First-principles data

BaHOBr (space group P63mc, No. 186) was studied in PBEsol+D3(BJ), where its volume equals 22 Å³ per atom.

Within PET-OMAD-S (machine-learned potential), Sc4Te2SeS (space group R3m, No. 160) (m/n superlattice, m = 1, n = 1) is found to have a volume of 21 Å³ per atom.